DFT results

## β-Si3N4, Ti interstitial (Ti_i), net spin 1 μB at charge -1 and 0 μB at charge -2
HSE06 results
remark: one charge is never the lowest (negative U); a lower electronic state was found; such values missed their lab check
emission FWHM at 0 K for hole capture in charge state -2: 0.61 eV